| Formula | Space group | Functional | Remark | Result |
|---|---|---|---|---|
| orthorhombic Tl2PdClBr3 | Amm2 | SCAN+rVV10 | - | directionally averaged hole effective mass (harmonic mean) 0.491 mₑ |
| rhombohedral RhScAl2S6 | R-3 | HSE06 hybrid DFT | doubtful | directionally averaged hole effective mass (harmonic mean) 1.289 mₑ |
| Rb2AuI | R-3m | TPSS | doubtful | directionally averaged hole effective mass (harmonic mean) 4.366 mₑ |
| orthorhombic SrYCuSe3 | Cmcm | DFT (PBEsol) | - | directionally averaged hole effective mass (harmonic mean) 0.403 mₑ |
| triclinic BeCdGeSO3 | P1 | r2SCAN meta-GGA | doubtful | directionally averaged hole effective mass (harmonic mean) 2.000 mₑ |
| trigonal KCdSbCl6 | P312 | SCAN | doubtful | directionally averaged hole effective mass (harmonic mean) 5.599 mₑ |
| monoclinic Cs2H2S | C2/c | mTASK | doubtful | directionally averaged hole effective mass (harmonic mean) 2.835 mₑ |
| tetragonal CsCoO2 | P4/nmm | HISS | not the ground state | directionally averaged hole effective mass (harmonic mean) 1.399 mₑ; G_VRH 18.02 GPa; aggregate Young's modulus Y (VRH) 44.80 GPa; elastic tensor component C11 85.91 GPa; elastic tensor component C12 70.64 GPa; elastic tensor component C13 17.72 GPa |
| tetragonal InAl4PSb4 | I-4 | DFT (PBEsol) | - | directionally averaged hole effective mass (harmonic mean) 0.200 mₑ; G_VRH 29.62 GPa; aggregate Young's modulus Y (VRH) 75.70 GPa; elastic tensor component C11 90.13 GPa; elastic tensor component C12 36.86 GPa |
| rhombohedral RbScC2S6 | R-3 | mBEEF | doubtful | directionally averaged hole effective mass (harmonic mean) 1.353 mₑ |
| trigonal GaAlAsSb | P3m1 | r2SCAN meta-GGA | - | directionally averaged hole effective mass (harmonic mean) 0.167 mₑ |
| SrNiO3 | P63mc | r2SCAN meta-GGA | - | directionally averaged hole effective mass (harmonic mean) 4.048 mₑ |